DFT results

According to HSE06 on r²SCAN geometries, diamond (Fd-3m structure) in which boron substitutes for 0.781% of the carbon atoms (1.4×10²¹ impurities per cubic centimeter) (periodic array of neutral dopants, at the undoped r2SCAN lattice, no spin-orbit coupling) (remark: not checked against measurements) has a number of free holes per dopant of 1 and a theoretical band gap of the undoped host of 5.295 eV.
According to DFT-r2SCAN, AlSb (space group F-43m) doped with Be to 1.1×10²¹ cm⁻³ (6.25% substitution of Al) (periodic array of neutral dopants, at the undoped r2SCAN+rVV10 lattice, no spin-orbit coupling) (remark: not checked against measurements) has a number of free holes per dopant of 1.
At the TASK on r²SCAN+rVV10 geometries level, Cd_In-substituted γ-InSe (R3m) at an Cd fraction of 2% on the In site, 3.4×10²⁰ cm⁻³ (bulk layered crystal, periodic array of neutral dopants, site beside 3 Se and 1 In (in its layer's upper half, along z), at the undoped r2SCAN+rVV10 lattice, site symmetry 3m, no spin-orbit coupling) (remark: not checked against measurements; another form is close in energy, and other methods may prefer it) shows a number of free holes per dopant of 1.
At the DFT-r2SCAN level, AlSb (F-43m) with Ge on 3.12% of the Sb sites (5.4×10²⁰ cm⁻³) (periodic array of neutral dopants, at the undoped r2SCAN+rVV10 lattice, no spin-orbit coupling) (remark: not checked against measurements) shows a number of free holes per dopant of 1.
At the TASK on r²SCAN geometries level, GaAlAs2 (P-4m2) at a substitutional Mg doping level of 1.4×10²¹/cm³ (12.5% of Ga positions) (ordered alloy, periodic array of neutral dopants, at the undoped r2SCAN lattice, no spin-orbit coupling) (remark: not checked against measurements) shows a number of free holes per dopant of 1.
According to DFT-r2SCAN, heavily Be-doped GaAlAs2 (P-4m2) with 3.12% substitution on the Ga sublattice (3.4×10²⁰ cm⁻³) (ordered alloy, periodic array of neutral dopants, at the undoped r2SCAN lattice, no spin-orbit coupling) (remark: not checked against measurements) has a number of free holes per dopant of 1.
At the HSE06 on r²SCAN geometries level, InAs (F-43m) with Hg on 6.25% of the In sites (1.1×10²¹ cm⁻³) (periodic array of neutral dopants, at the undoped r2SCAN+rVV10 lattice, no spin-orbit coupling) (remark: not checked against measurements) shows a number of free holes per dopant of 1 and a theoretical band gap of the undoped host of 0.377 eV.
At the LAK on r²SCAN geometries level, heavily Cd-doped GaAlAs2 (P-4m2) with 6.25% substitution on the Ga sublattice (6.8×10²⁰ cm⁻³) (ordered alloy, periodic array of neutral dopants, at the undoped r2SCAN lattice, no spin-orbit coupling) (remark: not checked against measurements) shows a number of free holes per dopant of 1.
At the TASK on r²SCAN geometries level, AlAs (F-43m) with Zn on 3.12% of the Al sites (6.8×10²⁰ cm⁻³) (periodic array of neutral dopants, at the undoped r2SCAN lattice, no spin-orbit coupling) (remark: not checked against measurements) shows a number of free holes per dopant of 1.
At the HSE06 on r²SCAN geometries level, InAlP2 (P-4m2) at a substitutional Cd doping level of 1.4×10²¹/cm³ (12.5% of In positions) (ordered alloy, periodic array of neutral dopants, at the undoped r2SCAN lattice, no spin-orbit coupling) (remark: not checked against measurements) shows a number of free holes per dopant of 1 and a theoretical band gap of the undoped host of 2.266 eV.
At the TASK on r²SCAN geometries level, Be-doped Si (Fd-3m, 7.7×10²⁰ cm⁻³, 1.56 at.% substitutional Be) (periodic array of neutral dopants, at the undoped r2SCAN lattice, no spin-orbit coupling) (remark: not checked against measurements) shows a number of free holes per dopant of 2.
According to LAK on r²SCAN geometries, GaSb (F-43m) with Ge on 3.12% of the Sb sites (5.5×10²⁰ cm⁻³) (periodic array of neutral dopants, at the undoped r2SCAN+rVV10 lattice, no spin-orbit coupling) (remark: not checked against measurements) has a number of free holes per dopant of 1.